SevenNet-l3i5 (machine-learned potential) predicts that orthorhombic PtCaSi (Pnma) has a ΔE_f of -0.95 eV per atom.